DFT results

* RuO(C$_6$H$_6$)* dissociation to Ru(C$_6$H$_6$)* + O* at the (10$\bar{1}$5) surface of ruthenium: optB88-vdW//rev-vdW-DF2 (remark: the same calculation in rev-vdW-DF2 missed its lab check; a bond is so stretched that an adsorbate may be little more than its pieces; the barrier may be too low, as DFT didn't follow the whole path) activation barrier from the adsorbed reactant 0.19 eV
* CH$_3$Cl* dissociation to CH$_3$* + Cl* at the (110) surface of molybdenum: rev-vdW-DF2 (remark: this method missed its lab check) activation barrier from the adsorbed reactant 0.27 eV, energy of the transition state relative to the gas-phase reactant -0.44 eV